Computed values

[LDA] Ni4BC (space group I422, tetragonal): electronic DOS in a window of about ±0.4 eV centered on the Fermi energy = 0.585 states/eV per atom